{"formula": "La2Pd3IrSn4", "sg": "C222", "case": "In substituting for Pd (4-fold site), 1 in 9", "xc": "optB88-vdW", "electronic density of states near the Fermi level (within about 0.4 eV) [states/eV per atom]": 0.578}
{"formula": "ZrNbCGe", "sg": "P-3m1", "xc": "DFT-PBEsol", "electronic density of states near the Fermi level (within about 0.4 eV) [states/eV per atom]": 0.386}